Calculated properties

[RPBE//rev-vdW-DF2] Cl elimination from adsorbed SiH2Cl2 to adsorbed SiH2Cl on Si-terminated IrSi(011) (lattice axes b < a < c) carrying 5.1 F/nm², surface cell area 1.57 nm² (remark: not checked against measurements; it may split as it lands): reaction energy E_rxn, non-interacting separate adsorbates = 0.25 eV
[LAK on r2SCAN geometries] Si-doped InGaZnO4 (R3m, 4% of Zn sites, 4.9×10²⁰ cm⁻³), gallium and zinc occupying different crystal layers, neutral dopant superlattice, r2SCAN cell parameters of the undoped host, site symmetry m (Cs), SOC excluded (remark: not checked against measurements): valence-band shift ΔEv relative to the undoped crystal, aligned at the host cores = -0.014 eV, spectral weight PKm(k) of the valence band edge state = 82 %, proportion of the VBM wavefunction residing on Si = 0.0 %, change in CBM energy due to doping, with the host atom cores as reference = -0.039 eV, Bloch spectral weight of the CB edge = 99 %, Si character at the bottom of the conduction band = 0.3 %
[harmonic transition-state theory on RPBE//rev-vdW-DF2] conversion of adsorbed CH3CH2I to adsorbed C2H5 plus adsorbed iodine on Ir(111) covered beforehand by 1.9 hfac per nm², 1.61 nm² cell, hfac: hexafluoroacetylacetonate (remark: any barrier to entering the layer is left out; further bonds break past the saddle): log10 of the reactive sticking probability at 300 °C, assuming no blocking by the layer = -9.9
[r2SCAN] WN (space group Pm-3m), diffusion of interstitial platinum (remark: not checked against measurements): migration barrier in all three dimensions = 3.89 eV, dissolution energy of Pt at the rate-limiting saddle point (reference: bulk platinum) = 7.96 eV, true interstitial energy above the ground-state configuration on a host lattice site = 0.36 eV, interstitial migration energy Em along a path that never takes a substitutional site = 3.54 eV
[r2SCAN] Hf (space group P6_3/mmc), iridium on a lattice site: Ir magnetic moment = 0 Bohr magnetons, defect relaxation volume = -8.1 Å3, minimum Ir-Hf distance = 2.64 Å
[HSE06 ΔSCF on r2SCAN+rVV10 geometries] bare (10-10) β-Si3N4, Zr atom (in Cl2Zr; bonded to 2 Cl, and to 3 N of the surface) of reacted ZrCl4 (split into Cl2Zr (on N and Si) and 2 × Cl (on Si)), coverage = 0.76/nm2 (remark: its lab check passed, but had no case like this; its calibration, in a metal, may not carry over; other products may be lower; less sure, as electrons probably drifted into a level that the hole pulls down; less sure for a transition metal in a compound): Zr 3d5/2 binding energy (referenced to the vacuum level of the adsorbate-free surface, calibrated to one measured line) = 187.79 eV
[r2SCAN on HSE06 geometries] ZrSiO4 (space group I41/amd), vacancy of O next to a vacancy of O, charge -3, spin 1/2, about C1 symmetry, nucleus: O with 1 Si at 1.61 Å and 2 Zr at 2.18 to 2.42 Å, 3.73 Å from the atom with the most spin (remark: in a test radical the isotropic part was over 25% off the all-electron value): isotropic hyperfine parameter a for ¹⁷O = -6.66 MHz, anisotropic part b of the ¹⁷O hyperfine interaction (A∥ = a_iso + 2b) = -1.17 MHz
[r2SCAN] amorphous indium gallium oxide with an atomic In:Ga ratio of 1:1, In atom (bonded to 5 O and 1 H; to 5 O without the defect; 1.94 Å from the defect) at an O vacancy holding two H (charge 0; as two H on metals; the missing O was bonded to 2 In and 2 Ga; nearest metals Ga at 2.2 Å, Ga at 2.2 Å, In at 2.3 Å, In at 2.8 Å and In at 3.4 Å) (remark: such values missed their lab check, which had only other elements; a learned potential made the glass; the sign means little, as η is near 1): ¹¹⁵In quadrupolar coupling constant C_Q = 123 MHz, electric field gradient asymmetry parameter = 0.99
[HISS] V_O–S pair near the orthorhombic Hf0.5Zr0.5O2(100)/amorphous SiO2 heterointerface, 0.3 Å beyond interface 1, inside orthorhombic Hf0.5Zr0.5O2 (remark: one site in one model; a metastable level in HSE06; the defect moves or rebonds away from this site; includes a wider rearrangement of the stack; its depth differs with its charge; the same calculation in HSE06 missed its lab check): ε(+4/+3) above the valence band of orthorhombic-phase Hf0.5Zr0.5O2 = 4.06 eV
[r2SCAN] amorphous indium zinc oxide with an atomic In:Zn ratio of 1:2, Zn atom (neighbours O at 1.87, 1.95 and 2.14 Å; H at 1.57 Å; nearest metal Zn at 2.82 Å; 1.57 Å from the defect) at interstitial H (charge -1; as H on metal; nearest metals Zn at 1.6 Å, In at 1.9 Å, Zn at 2.1 Å, Zn at 2.6 Å and Zn at 3.2 Å) (remark: such values missed their lab check; a learned potential made the glass; usually not the lowest form at this charge): QCC C_Q for Zn-67 = 32.4 MHz, electric field gradient asymmetry parameter = 0.80
[rev-vdW-DF2//r2SCAN+rVV10] (2×1) Si(100) with I on every dimer atom, one each, etch step F(g) → F (on its neighbour Si), with none of the surface's bonds parted (the first reaction of F• near the Si-Si dimer bond of (*Si)2(*SiI)SiI), 1.18 nm² surface cell (remark: r2SCAN+rVV10 missed its lab check on barriers; a barrierless path may exist; a higher saddle may lie on the way; another bond may react more easily; includes the strain of a crowded layer; its electronic state is in doubt; semilocal DFT tends to lower or remove radicals' barriers; the etchant has already bound at the start; the path was followed in a higher electronic state; the saddle covers only a later part of the step; the saddle may be that of another motion): transition-state energy relative to the separated reactants = -2.94 eV
[r2SCAN] Co (space group P6_3/mmc), tensile axis ∥ [2-1-13], all other σij = 0 (remark: past the first instability in PBEsol): tensile Cauchy stress σ at a strain of 8.1% = 10.4 GPa, tensile Cauchy stress σ at a strain of 8.8% = 9.84 GPa, tensile Cauchy stress σ at a strain of 10% = 9.07 GPa